DFT results

gaseous c-C4H3F5, name: 1,1,2,2,3-pentafluorocyclobutane
functional: B2GP-PLYP-D3(BJ)//ωB97X-D3(BJ)
remark: not checked against measurements; the ion is at best metastable
adiabatic electron affinity (the anion is much stretched): -0.38 eV
anion vertical detachment energy (the anion is much stretched): 2.74 eV